{"compound": "Na8AgAuBr6", "space_group": "#71", "method": "HSE", "calculated smallest direct gap [eV]": 1.913}